Formula  Symmetry  System  Method  Greatest distance moved by any host atom [Å]
In8P4As3Sb  No. 156  neutral In interstitial, simulation box of 48 atoms  r²SCAN  0.203
Sr3Au2Sn2  No. 12  neutral Sn vacancy, simulation box of 28 atoms  r²SCAN  0.138
Ba3Nb2TiO9  No. 164  neutral interstitial F, simulation box of 30 atoms  r²SCAN  0.631
RbTi5Se8  No. 12  neutral Ti interstitial, simulation box of 28 atoms  r²SCAN  0.449
AgCu7  Cmmm  neutral C interstitial, 32-atom cell  r²SCAN  0.136
Pt5GaP  No. 123  neutral Pt interstitial, simulation box of 28 atoms  r²SCAN  1.211
MgZrGe2O7  C2  neutral H interstitial, 33-atom cell  HSE  0.279
KCdSbCl6  P312  neutral K interstitial, 27-atom cell  HSE  0.484